First-principles data

Task: estimate the HSE06 result for LiBN2H6 (P1).
Answer: computed smallest valence-to-conduction band separation at the same k-point 6.28 eV and mass density 0.99 g/cm³